Simulation summary

1. cubic ordered SrTe0.75S0.25 in Pm-3m: PET-OMat-S (machine-learned potential) volume 35.7 Å³/atom
2. rhombohedral BiTh in R-3m, +1% [0001] uniaxial strain: PBEsol lowest optical phonon at the zone centre (negative if imaginary) 47.64 cm⁻¹
3. TiMnCrO6 in P312: SCAN+rVV10 (remark: not the ground state) density of states within about 0.2 eV of the Fermi level 0.348 states/eV per atom, spin polarisation near the Fermi level 100 %, largest spin moment on one atom 2.694 μB
4. orthorhombic Li3MnPt4 in Pmmm: r²SCAN volume 13.8 Å³/atom
5. LiNbO3-type zinc metastannate, +1.2% [1-100] uniaxial strain: HSE06 volume 11.3 Å³/atom
6. 2H delafossite cuprous aluminate: PBEsol+DMFT largest lasting moment of a d shell in the paramagnet 0.002 μB, largest instantaneous moment of a d shell 0.363 μB
7. Sn4Ta4TeSe3 in I4mm, +2% biaxial strain in the (001) plane: r²SCAN+D3(BJ) strain normal to the (001) plane -0.805 %
8. CrAg5 in Cmmm: r²SCAN net magnetic moment 0.74 μB/atom